Simulation summary

[mBEEF] LaAu2ZnSb (P4/nmm, tetragonal) (remark: doubtful): density of states within about 0.2 eV of the Fermi energy = 0.336 states/eV per atom
[PBEsol] NbRu3 (I4/mmm, tetragonal), uniaxially strained by -3.6% along [001], zero transverse strain: density of states within about 0.2 eV of the Fermi energy = 1.025 states/eV per atom, Fermi-surface average of vF = 4.578 10⁵ m/s, strain energy = 26.24 meV/atom, applied uniaxial stress (σ > 0 for tension) = -16.58 GPa